With r2SCAN+rVV10, we obtain for KBeMnTe3 in Cmcm a Mn atomic magnetic moment μ(Mn) of 4.13 μB. Calculations on FePt2 in C2/m with r²SCAN yield a Fe atomic magnetic moment μ(Fe) of 3.41 μB. Calculations on PbCrPuO6 in P-31c with r2SCAN+U yield a Cr atomic magnetic moment μ(Cr) of 2.29 μB, a Pu atomic magnetic moment μ(Pu) of 1.64 μB and an O atomic magnetic moment μ(O) of -0.12 μB. With r2SCAN+rVV10, we obtain for La6CBi2 in Fm-3m a La atomic magnetic moment μ(La) of 0.12 μB. With r2SCAN+U, we obtain for ZnCoPuO6 in P-31c a Pu atomic magnetic moment μ(Pu) of 1.20 μB and an O atomic magnetic moment μ(O) of -0.07 μB. Calculations on K3NpF8 in I4/mmm with r2SCAN+U yield a Np atomic magnetic moment μ(Np) of 1.80 μB. With r²SCAN, we obtain for TiFe3Ni12 in P4/mmm a Ti atomic magnetic moment μ(Ti) of -0.12 μB. With r2SCAN+U+rVV10, we obtain for Tl2WOF5 in I4mm a W atomic magnetic moment μ(W) of 0.37 μB and an O atomic magnetic moment μ(O) of -0.06 μB. Calculations on K3Bi2PuSe6 in C2/m with r2SCAN+rVV10 yield a Pu atomic magnetic moment μ(Pu) of 4.84 μB. With r²SCAN, we obtain for Ba6NiIn2 in P2_1/c a Ni atomic magnetic moment μ(Ni) of 0.13 μB and an In atomic magnetic moment μ(In) of 0.32 μB. With r²SCAN, we obtain for Cs3AgCa2F9 in C2/m an Ag atomic magnetic moment μ(Ag) of 0.59 μB. Calculations on K5U2Cl12 in C2/m with r2SCAN+U yield a U atomic magnetic moment μ(U) of 2.32 μB. With r2SCAN+rVV10, we obtain for PuSn4Te5 in I4/mmm a Pu atomic magnetic moment μ(Pu) of 5.39 μB. With r2SCAN+U, we obtain for LiNiScF6 in P4_2nm a Ni atomic magnetic moment μ(Ni) of 1.76 μB. Calculations on Na4Cr3USe8 in R-3m with r²SCAN yield a Cr atomic magnetic moment μ(Cr) of 3.19 μB and a U atomic magnetic moment μ(U) of 2.17 μB. Calculations on La2Zn2In in P4/mbm with r²SCAN yield a La atomic magnetic moment μ(La) of 0.06 μB. With r2SCAN+rVV10, we obtain for Tl9CeTe6 in I4/m a Ce atomic magnetic moment μ(Ce) of 1.05 μB. With r2SCAN+U, we obtain for KCaPu2Br8 in P2/m a Pu atomic magnetic moment μ(Pu) of 5.22 μB. Calculations on CoMn2Ti2S8 in C2/m with r²SCAN yield a Co atomic magnetic moment μ(Co) of 1.54 μB, a Mn atomic magnetic moment μ(Mn) of 3.50 μB and a Ti atomic magnetic moment μ(Ti) of 0.12 μB. Calculations on Li2CaPuCl8 in P-1 with r2SCAN+rVV10 yield a Pu atomic magnetic moment μ(Pu) of 3.84 μB. Calculations on Mn3IrSi in P2_13 with r²SCAN yield an Ir atomic magnetic moment μ(Ir) of 0.06 μB and a Si atomic magnetic moment μ(Si) of -0.05 μB. With r2SCAN+U, we obtain for Cs2InNpBr6 in Pmmn a Np atomic magnetic moment μ(Np) of 3.76 μB. With r²SCAN, we obtain for CaLaIrO6 in P-31c an Ir atomic magnetic moment μ(Ir) of 0.77 μB and an O atomic magnetic moment μ(O) of 0.12 μB. Calculations on Fe5Co in P-1 with r²SCAN yield a Co atomic magnetic moment μ(Co) of 1.98 μB.